Calculated properties

According to PBEsol ΔSCF on r2SCAN+rVV10 geometries, a C atom (in C3H8N; bonded to 2 H, N and C) of reacted Zr(NEtMe)4 (split into C9H24N3Zr (on Mo and O) and C3H8N (on Mo)) on Mo(110), with half a layer of O in threefold hollows (2×1) (coverage 0.55 per nm²) (remark: its lab check passed, but had no case like this; other products may be lower) has an E_B(C 1s) (E_F = 0, calibrated to one experimental line) of 285.18 eV.
According to rev-vdW-DF2, solid Ni(C11H17O2)2 (C11H17O2 has SMILES C=CCCCCC(C(C)=O)=C(C)[O-]) (molecular crystal, sp. gr. P2/c, Z(primitive) = 2) has an average Ni-O bond distance of 1.835 angstrom, a smallest intermolecular H–H separation of 2.20 angstrom, a shortest intermolecular d(C···H) of 2.86 angstrom, a shortest intermolecular d(O···C) of 3.25 angstrom and a shortest intermolecular d(Ni···C) of 3.25 angstrom.
According to PBEsol on rescaled r2SCAN geometries, the Ru-O pair (Ru on Ni's site and O off-centre on a vacant Ni site) in nickel monoaluminide in #221 (isostructural with CsCl, 108 sites per supercell, pair at 4.04 Å with a nominal site separation of 2.86 Å, coordination shells sharing no host atoms, 4 aluminum and 1 nickel atoms around the oxygen) (remark: not checked against measurements; may include binding to the vacancy beside O) has a binding energy (positive for attraction) of -0.014 eV.
According to r2SCAN+rVV10, a shorted capacitor of wurtzite Al0.67Sc0.33N (0001) between Ti-ended TiN(111) electrodes (8 cation planes thick, ordered alloy with zigzag chains of the rarer cation, rock-salt TiN strained to fit the film, single domain, with In in place of all the outermost cations at its top interface, polarized toward the top interface) (remark: not checked against measurements; the electrode is strained by up to 5.6%; an interface reacted) has a polarization along the film normal for the mid-film geometry at zero electric field, with respect to the layered hexagonal structure of 108.2 μC/cm2, an electric displacement field at the center of the film of 110.1 μC/cm2 and an out-of-plane strain at the film center relative to bulk with the same in-plane lattice parameters of 0.4 %.
At the r2SCAN + Landauer transport level, O at the Σ11 (113)[1-10] symmetric tilt grain boundary in fcc Al (interstitial, 1.08 solute atoms per nm²) (remark: this method missed its lab check on pure metals' clean boundaries; may not be converged) shows an excess specific resistance relative to the clean boundary of 0.035 fΩ m², an areal resistance of 0.382 fΩ m², an electron reflection coefficient R (mean) of 35.4 % and an area-normalized Landauer conductance of 0.9271 ×10¹⁵ S/m².
At the HISS level, a Si dangling bond back-bonded to three O atoms near the interface of SiO2 on Si0.5Ge0.5(001) strained to Si (3.6 Å into the amorphous SiO2 from interface 2, total charge 0, reaction: Si-H + HF → Si-F + H2) (remark: one path at one site in one model; the reactants have a lower arrangement; not checked against measurements) shows an initial-state energy E_IS referenced to the isolated neutral passivated dangling bond and HF(g) of 0.20 eV.
According to HSE06, Y incorporated on the Zr sublattice paired with Ta incorporated on the Zr sublattice in monoclinic zirconia in #14 (charge -1, spin 1/2, about C1 symmetry, nucleus: Zr with 7 O at 2.07 to 2.26 Å, 3.46 Å from the atom with the most spin) (remark: hardly checked against measurements for such a metal; the isotropic part is numerically unsure by about 3 MHz; the isotropic part lacks core polarization) has a smallest-magnitude principal value of the ⁹¹Zr hyperfine tensor of -4.84 MHz, a zirconium-91 principal hyperfine coupling (intermediate in magnitude) of -5.06 MHz and a largest-magnitude principal value of the ⁹¹Zr hyperfine tensor of -6.47 MHz.
According to LAK with a full core hole on r2SCAN geometries, an O atom (of a hydroxyl; neighbours Zn at 1.95 Å (which has 4 O), Zn at 1.99 Å (4 O), Zn at 2.04 Å (4 O); H at 1.030 Å; 1.03 Å from the defect) at interstitial H (charge +1; as a hydroxyl; nearest metals Zn at 2.4 Å, Zn at 2.6 Å, Zn at 2.6 Å, Zn at 2.6 Å and Zn at 2.7 Å) in amorphous In-Zn mixed oxide with a molar In-to-Zn ratio of 1:2 (remark: such values missed their lab check; a learned potential made the glass; the structure isn't a minimum in HSE06) has a chemical shift of the O K absorption edge onset vs. the same atom with the defect absent of 1.32 eV and a ΔE_centroid (O K-edge XAS, relative to the same atom without the defect) of 1.22 eV.
At the transition-state theory with Eckart tunneling on CCSD(T)//ωB97X-D3(BJ) level, the gas-phase protolysis Si(CH3)4 + CH3CH2OH → Si(CH3)3(OCH2CH3) + CH4 (remark: the same calculation in ωB97M-V missed its lab check on rates) shows a log10 k_HPL at 100 °C (k in cm³/molecule/s) of -40.7, a log10 k_HPL at 200 °C (k in cm³/molecule/s) of -35.2, a log10 k_HPL at 300 °C (k in cm³/molecule/s) of -31.5 and a log10 k_HPL at 400 °C (k in cm³/molecule/s) of -28.9.
At the r2SCAN with HSE06 band edges level, an interstitial Pt atom in rutile germanium dioxide in #136 (remark: a further charge may be stable; a lower state may be missing) shows a highest stable charge state of 4 e and a minimum stable charge state of 0.00 e.
At the DD-r2SCAN level, substitutional N paired with substitutional B in c-silicon (spin state with total moment 0 μB for defect charge 0 and 1 μB for defect charge -1) (remark: such values missed their lab check) shows a photon energy of vertical emission on electron capture at charge 0, if radiative of 0.20 eV, a vertical excitation energy from the defect level to the CBM, initial charge state -1 of 0.35 eV, an E_em for hole capture at q = -1 (vertical, if radiative) of 0.80 eV and a vertical photoionization energy for hole emission from charge state 0 of 0.95 eV.
At the LAK on r2SCAN geometries level, a Ga atom (bonded to 4 O; 3.54 Å from the defect) at interstitial H (charge -1; as a hydroxyl; nearest metals Ga at 2.4 Å, Ga at 2.6 Å, Ga at 2.6 Å, Zn at 2.7 Å and Zn at 2.8 Å) in amorphous 1:1:4 indium-gallium-zinc oxide (remark: such values missed their lab check; a learned potential made the glass; it may ionize in a larger cell; metals trap two of the electrons, and in HSE06 such forms are almost never as stable as charge +1; includes a lasting rearrangement of the glass; the sign means little, as η is near 1) shows a quadrupole interaction constant C_Q of the ⁷¹Ga nucleus of 10.0 MHz.
According to HSE06 ΔSCF on r2SCAN geometries, an O atom (neighbours In at 2.11 Å (which has 5 O), In at 2.14 Å (6 O), In at 2.18 Å (5 O); 3.76 Å from the defect) at an O vacancy with one H 2.5 Å away (charge -1; as H on metal; the missing O was bonded to 3 In; the metals nearest to the vacant site are In at 1.7 Å, In at 2.0 Å, In at 2.5 Å, In at 3.3 Å and In at 4.0 Å) in a-In2O3 (remark: not checked against measurements; a learned potential made the glass; it may ionize in a larger cell; metals trap two of the electrons, and in HSE06 such forms are almost never as stable as charge +1; without the cell's charged background, about 0.2 eV higher per unit of positive charge) has a core-electron binding energy shift ΔCEBE of O 1s from the O mean in the defect-free film of -0.54 eV.
At the r2SCAN+rVV10 level, a C atom (in a molecule with no bond to the surface; bonded to 3 H and N; one of 6 alike) of intact adsorbed HfCp(NMe2)3 on bare MgO(100) (coverage 0.71 per nm²) shows a d_min(C–H) of 1.09 angstrom, a longest C–H bond length of 1.10 angstrom, a C–N bond length of 1.46 angstrom and a height z (z = 0 at the top heavy atom of the adsorbate-free surface) of 2.9 angstrom.
At the RPBE on r2SCAN geometries level, vacancy-mediated Zr diffusion in titanium diboride in #191 (substitutional on the Ti site, paired with V_Ti) (remark: not checked against measurements; may not be converged with the cell's size) shows an E_b(solute–vacancy), with E_b > 0 for attraction of 0.02 eV.
According to optB88-vdW on rev-vdW-DF2 geometries, an ordered monolayer of the phosphonic acid C11H26NO3P (R-PO(OH)2 → RPO3H* + ½ H2, R = 11-aminoundecyl) on bare Ni(111) (3.85 molecules per nm², 1 per cell) (remark: this kind of calculation missed its lab check; such changes were mostly too negative; noisy by about 0.05 eV) has a change in work function after coating (Δφ) of -1.72 eV.
According to PBEsol on r2SCAN geometries, an extra Sb atom in amorphous Ru50Zr50 (relaxed from the largest voids, mean over sites) (remark: the same calculation in r2SCAN missed its lab check; a learned potential made the glass; single hops understate the barrier to diffusion) has a minimum single-hop barrier of 1.23 eV.
At the HISS level, a Ga vacancy near the amorphous SiO2/amorphous InGaZnO4 interface (2.6 Å into the a-InGaZnO4 from interface 1) (remark: one site in one model; includes a wider rearrangement of the stack; the same calculation in HSE06 missed its lab check) shows a thermodynamic charge-state transition energy (-1/-3) measured from the valence band top of amorphous InGaZnO4 of 2.16 eV.
According to LAK on r2SCAN geometries, an O atom (of a hydroxyl; neighbours Zn at 2.06 Å (which has 4 O), Zn at 2.18 Å (4 O), In at 2.35 Å (6 O); H at 0.969 Å; 0.97 Å from the defect) at an O vacancy holding two H (charge +2; as one H on metal and a hydroxyl; the missing O was bonded to 3 In and 1 Zn; nearest metals In at 2.1 Å, In at 2.3 Å, Zn at 2.3 Å, In at 2.6 Å and Ga at 3.3 Å) in amorphous 4:1:1 indium-gallium-zinc oxide (remark: such values missed their lab check; a learned potential made the glass) has a nuclear quadrupole coupling constant C_Q of ¹⁷O of -6.41 MHz and a η_Q of 0.06.
At the HSE06 ΔSCF on r2SCAN+rVV10 geometries level, an O atom (in C4H10O2Sb; bonded to C and Sb) of the adsorbed product of the step O-H* + Sb(OEt)3 → O-Sb(OEt)2* + EtOH on hydroxylated α-cristobalite SiO2(101) (single silanols, 4.9 OH/nm²) (coverage 0.61 × 10¹⁴ cm⁻²) (remark: its lab check passed, but had no case like this; the product may have lower forms; less sure, as electrons probably drifted into a level that the hole pulls down) shows an O 1s binding energy (referenced to the vacuum level of the adsorbate-free surface, calibrated to one measured line) of 536.81 eV and an E_B(O 1s) − E_B(substrate O 1s) of -1.14 eV.
According to r²SCAN, an O vacancy near the interface of SiO2 on Si3N4 (model 2) (distance to interface 1 = 1.3 Å, in a-SiO2, Si coordination number 2, E_F − E_VBM(a-Si3N4) = 0, μ from the O2 molecule) (remark: one site in one model; not checked against measurements) has a ΔH_f (q = 0) of 6.02 eV.
At the r²SCAN level, a Ga atom (bonded to 5 O; 3.41 Å from the defect) at an O vacancy (charge 0; the missing O was bonded to 1 In and 2 Ga; nearest metals Ga at 1.8 Å, In at 1.8 Å, Ga at 2.6 Å, Ga at 3.3 Å and Ga at 3.3 Å) in amorphous In-Ga-Zn oxide (In:Ga:Zn = 1:4:1) (remark: such values missed their lab check; a learned potential made the glass; the sign means little, as η is near 1) shows a quadrupole interaction constant C_Q of the ⁷¹Ga nucleus of 18.0 MHz and a η_Q of 0.91.
According to HSE06, interstitial C near the interface of SiO2 on 4H-SiC(11-20) (6.3 Å into the 4H-SiC from interface 2, bonded to 1 C + 2 Si at charge +2, bonded to 1 C + 3 Si at charge -2) (remark: one site in one model; this method missed its lab check) has an isotropic part of the C-13 hyperfine tensor on the atom with the most spin, charge state +1 of 23.4 MHz.
At the binary-encounter-Bethe (BEB) theory on G0W0 levels//ωB97X-D3(BJ) level, gaseous SiMe2(SiH3) (name: dimethyl(silyl)silicon) (remark: not checked against measurements) shows a Maxwellian-averaged ionization rate coefficient at an electron temperature of 2 eV of 7e-16 m³/s, a Maxwellian-averaged ionization rate coefficient at an electron temperature of 3 eV of 4.6e-15 m³/s, a Maxwellian-averaged ionization rate coefficient at an electron temperature of 5 eV of 2.6e-14 m³/s and a Maxwellian-averaged ionization rate coefficient at an electron temperature of 10 eV of 1.2e-13 m³/s.